Formula & Symmetry & System & Functional & Remark & CBM effective mass [m0] \\
\hline
SrSn$_{3}$Ti$_{4}$O$_{12}$ & Amm2 & -1.5% strain along the [010] axis, no transverse cell relaxation & r²SCAN & doubtful & 1.30 \\